Simulation summary

SrPb2O2Se (space group P21/m, No. 11) (at T = 300 K) was studied in r2SCAN, where its median speed (heat carriers along the best direction) equals 1.4 km/s and its median lifetime (heat carriers along the best direction) equals 4.2 ps.

Within r2SCAN, orthorhombic perovskite CaZrS3 is found to have a static dielectric constant of 46.

Within HSE06 with spin–orbit coupling, conduction electrons in Sc2GeTe4 (space group C2/m, No. 12) is found to have a Seebeck coefficient at 900 K (doping 1e+18 per cm³) of -243 μV/K, a Seebeck coefficient at 900 K (doping 1e+19 per cm³) of -431 μV/K, a Seebeck coefficient at 900 K (doping 1e+20 per cm³) of -263 μV/K and a Seebeck coefficient at 900 K (doping 1e+21 per cm³) of -94 μV/K.

K6CuSi2O8 (space group P-1, No. 2) was studied in HSE06, where its electronic permittivity equals 2.46, its refractive index equals 1.57, its birefringence equals 0.099, its reflectance below the gap equals 0.049 and its electronic polarisability equals 22.5 Å³ per formula unit.

monoclinic SrAl2O4 was studied in r2SCAN, where its rms displacement along one axis (O, 0 K) equals 5.9 pm, its rms displacement along one axis (O, 300 K) equals 9.5 pm, its rms displacement along one axis (Al, 0 K) equals 4.3 pm, its rms displacement along one axis (Al, 300 K) equals 7.1 pm, its rms displacement along one axis (Sr, 0 K) equals 4.2 pm and its rms displacement along one axis (Sr, 300 K) equals 8.9 pm.

C20H20MnN2O8 (space group P-1, No. 2) was studied in r²SCAN+rVV10, where its mean on site force constant (N) equals 620 N/m, its mean on site force constant (H) equals 233 N/m, its mean on site force constant (Mn) equals 135 N/m, its mean on site force constant (C) equals 802 N/m and its mean on site force constant (O) equals 453 N/m.

Within r²SCAN+U, Zr11VO24 (space group P1, No. 1) is found to have a net magnetic moment of 0.0 μB/atom.

Within r2SCAN, In2O3 (space group Pbca, No. 61) (at T = 600 K) is found to have a frequency below which heat is carried (50%) of 62 cm-1 and a frequency below which heat is carried (90%) of 159 cm-1.

Ca4OCl6 (space group P63mc) was studied in r2SCAN, where its powder d equals 0.14 pm/V, its largest d with pump and harmonic polarised alike equals 0.15 pm/V and its Miller ratio equals 0.016 pm/V.

Within r2SCAN, SrPt2S4 (space group P21/m, No. 11) is found to have a highest polar longitudinal frequency of 475 cm-1.

Within r²SCAN with spin–orbit coupling, conduction electrons in Ag2HgSnSeS3 (space group Cm, No. 8) (remark: The undoped crystal's own electrons and holes change the coefficient by 10 μV/K or more up to 10¹⁸ per cm³ at 600 K and up to 10¹⁹ at 900 K, and the second set's often at heavier doping and lower temperature too. Those values hang on the gap, and on giving electrons and holes the same relaxation time. r2SCAN usually makes a gap too narrow. HSE06 gives these bands a gap of 0.83 eV) is found to have a highest power factor over relaxation time (300 K) of 0.95 ×10¹⁰ W/(m K² s), a highest power factor over relaxation time (600 K) of 2.8 ×10¹⁰ W/(m K² s) and a highest power factor over relaxation time (900 K) of 5.7 ×10¹⁰ W/(m K² s).

K2Pb2O3 (space group I213) was studied in r2SCAN (remark: without LO-TO splitting), where its highest zone-center phonon frequency equals 571 cm-1.